Computed values

formula & theory & relative total energy (Imm2 phase taken as zero) [meV per atom] \\
\hline
rocksalt tin monosulfide & GGA-PBEsol & -25.59 \\